Computed values

Q: What does MACE-MPA-0 (machine-learned potential) give for TiNi3 in Fm-3m (remark: doubtful: the cell is unstable against strain in DFT)?
A: The single-crystal elastic constant C11 is 153.0 GPa, the single-crystal elastic constant C12 is 199.3 GPa and the single-crystal elastic constant C44 is 116.4 GPa.

Task: estimate the SevenNet-0 (machine-learned potential) result for Cd1 Mn1 Si1 in P4/nmm, #129 (lattice fixed to that of MgMnSi) (remark: doubtful: it relaxed to a cell whose proportions differ from the given one's by over 8%).
Answer: single-crystal elastic constant C11 128.6 GPa, single-crystal elastic constant C12 80.74 GPa, single-crystal elastic constant C13 95.79 GPa, single-crystal elastic constant C33 155.5 GPa and single-crystal elastic constant C44 -20.65 GPa

Task: estimate the MACE-MPA-0 (machine-learned potential) result for Mo1 Rh1 W2 in R-3m, #166.
Answer: single-crystal elastic constant C11 248.9 GPa, single-crystal elastic constant C12 248.3 GPa, single-crystal elastic constant C13 184.9 GPa, single-crystal elastic constant C33 397.6 GPa and single-crystal elastic constant C44 -108.4 GPa

Task: estimate the PBEsol result for Ca3Ta2O3S4 in P63.
Answer: single-crystal elastic constant C11 -427.6 GPa, single-crystal elastic constant C12 563.7 GPa, single-crystal elastic constant C13 50.14 GPa, single-crystal elastic constant C33 131.4 GPa and single-crystal elastic constant C44 28.56 GPa

Q: What does PET-OMat-S (machine-learned potential) give for Mo3 Ru4 Zn1 in R-3m, #166 (remark: doubtful: the cell is unstable against strain in DFT)?
A: The single-crystal elastic constant C11 is 355.9 GPa, the single-crystal elastic constant C12 is 235.5 GPa, the single-crystal elastic constant C13 is 156.8 GPa, the single-crystal elastic constant C33 is 396.3 GPa and the single-crystal elastic constant C44 is -14.23 GPa.

Task: estimate the MACE-MPA-0 (machine-learned potential) result for O2 Pb1 V1 in R-3m, #166 (remark: doubtful: the cell is unstable against strain in DFT).
Answer: single-crystal elastic constant C11 193.2 GPa, single-crystal elastic constant C12 153.1 GPa, single-crystal elastic constant C13 8.15 GPa, single-crystal elastic constant C33 151.1 GPa and single-crystal elastic constant C44 -8.43 GPa

Q: What does PET-OMAD-S+D3(BJ) (machine-learned potential) give for Na2 Se4 Si1 Zn1 in I-4, #82 (remark: doubtful: it relaxed to a cell whose proportions differ from the given one's by over 8%)?
A: The single-crystal elastic constant C11 is 70.07 GPa, the single-crystal elastic constant C12 is 29.82 GPa, the single-crystal elastic constant C13 is 29.04 GPa, the single-crystal elastic constant C33 is 24.88 GPa and the single-crystal elastic constant C44 is 14.92 GPa.

Task: estimate the SevenNet-l3i5 (machine-learned potential) result for Al1 Co1 Cu3 in I4mm, #107 (remark: doubtful: it relaxed to a cell whose proportions differ from the given one's by over 8%).
Answer: single-crystal elastic constant C11 115.5 GPa, single-crystal elastic constant C12 152.1 GPa, single-crystal elastic constant C13 120.9 GPa, single-crystal elastic constant C33 216.6 GPa and single-crystal elastic constant C44 69.91 GPa

Q: What does r²SCAN give for Heusler TiFe2Ga (remark: doubtful: the cell is unstable against strain in DFT)?
A: The single-crystal elastic constant C11 is 28.66 GPa, the single-crystal elastic constant C12 is 171.6 GPa and the single-crystal elastic constant C44 is 28.69 GPa.

Task: estimate the r²SCAN result for Bi1 Lu2 P1 in P4/nmm, #129 (remark: doubtful: the cell is unstable against strain in DFT).
Answer: single-crystal elastic constant C11 -305.2 GPa, single-crystal elastic constant C12 432.1 GPa, single-crystal elastic constant C13 33.21 GPa, single-crystal elastic constant C33 79.78 GPa and single-crystal elastic constant C44 7.54 GPa

Task: estimate the HSE06 result for Lu1 N2 in Fm-3m, #225 (remark: doubtful: the cell is unstable against strain in DFT).
Answer: single-crystal elastic constant C11 -221.5 GPa, single-crystal elastic constant C12 325.8 GPa and single-crystal elastic constant C44 20.24 GPa

Task: estimate the LDA result for Pt3Sn in Fm-3m (remark: doubtful: the cell is unstable against strain in DFT).
Answer: single-crystal elastic constant C11 214.3 GPa, single-crystal elastic constant C12 244.0 GPa and single-crystal elastic constant C44 86.72 GPa

Task: estimate the PBEsol result for Ga2 N1 Ti6 in Fm-3m, #225 (remark: doubtful: the cell is unstable against strain in DFT).
Answer: single-crystal elastic constant C11 139.9 GPa, single-crystal elastic constant C12 153.8 GPa and single-crystal elastic constant C44 83.11 GPa

Task: estimate the MACE-MPA-0 (machine-learned potential) result for Au2 In1 La4 Rh1 in R-3m, #166.
Answer: single-crystal elastic constant C11 60.21 GPa, single-crystal elastic constant C12 57.14 GPa, single-crystal elastic constant C13 40.87 GPa, single-crystal elastic constant C33 87.03 GPa and single-crystal elastic constant C44 11.41 GPa

Q: What does MACE-MPA-0 (machine-learned potential) give for K2ZrTaC6 in Fm-3m (on the lattice of K2ZrTaO6)?
A: The single-crystal elastic constant C11 is 318.1 GPa, the single-crystal elastic constant C12 is 46.73 GPa and the single-crystal elastic constant C44 is -2.22 GPa.

Q: What does PET-OMat-S (machine-learned potential) give for Bi1 Cu1 In1 Ni3 in P3m1, #156?
A: The single-crystal elastic constant C11 is 136.6 GPa, the single-crystal elastic constant C12 is 121.2 GPa, the single-crystal elastic constant C13 is 86.86 GPa, the single-crystal elastic constant C33 is 155.5 GPa and the single-crystal elastic constant C44 is -3.52 GPa.

Q: What does PET-OMAD-S (machine-learned potential) give for Au5 Bi1 Cu4 in P3m1, #156?
A: The single-crystal elastic constant C11 is 153.8 GPa, the single-crystal elastic constant C12 is 132.2 GPa, the single-crystal elastic constant C13 is 91.85 GPa, the single-crystal elastic constant C33 is 173.8 GPa and the single-crystal elastic constant C44 is 16.42 GPa.

Q: What does r²SCAN give for YAuTe2 in P-3m1 (on the lattice of YAgTe2)?
A: The single-crystal elastic constant C11 is 77.51 GPa, the single-crystal elastic constant C12 is 38.14 GPa, the single-crystal elastic constant C13 is 38.56 GPa, the single-crystal elastic constant C33 is 88.61 GPa and the single-crystal elastic constant C44 is -15.41 GPa.

Q: What does PET-OMAD-S (machine-learned potential) give for Au1 Sb2 in Fm-3m, #225?
A: The single-crystal elastic constant C11 is 97.63 GPa, the single-crystal elastic constant C12 is 76.38 GPa and the single-crystal elastic constant C44 is -11.25 GPa.

Q: What does SevenNet-l3i5 (machine-learned potential) give for Co4 Pd1 Si5 in P4/m, #83?
A: The single-crystal elastic constant C11 is 255.4 GPa, the single-crystal elastic constant C12 is 225.3 GPa, the single-crystal elastic constant C13 is 140.8 GPa, the single-crystal elastic constant C33 is 360.9 GPa and the single-crystal elastic constant C44 is -18.66 GPa.

Task: estimate the PET-OMat-S (machine-learned potential) result for Mo1 Ru1 in Pm-3m, #221 (remark: doubtful: the cell is unstable against strain in DFT).
Answer: single-crystal elastic constant C11 47.88 GPa, single-crystal elastic constant C12 351.6 GPa and single-crystal elastic constant C44 80.51 GPa

Q: What does r²SCAN give for La4 O1 Sc2 in I4/mmm, #139 (remark: doubtful: the cell is unstable against strain in DFT)?
A: The single-crystal elastic constant C11 is 65.01 GPa, the single-crystal elastic constant C12 is 28.39 GPa, the single-crystal elastic constant C13 is 16.46 GPa, the single-crystal elastic constant C33 is 48.92 GPa and the single-crystal elastic constant C44 is -58.66 GPa.

Task: estimate the HSE06 result for Al2 Zr1 in P6_222, #180 (remark: doubtful: the cell is unstable against strain in DFT).
Answer: single-crystal elastic constant C11 83.35 GPa, single-crystal elastic constant C12 117.7 GPa, single-crystal elastic constant C13 44.57 GPa, single-crystal elastic constant C33 235.7 GPa and single-crystal elastic constant C44 -108.2 GPa

Q: What does PET-OMat-S (machine-learned potential) give for In1 Pt6 in R-3, #148?
A: The single-crystal elastic constant C11 is 263.4 GPa, the single-crystal elastic constant C12 is 217.6 GPa, the single-crystal elastic constant C13 is 117.9 GPa, the single-crystal elastic constant C33 is 322.1 GPa and the single-crystal elastic constant C44 is -2.02 GPa.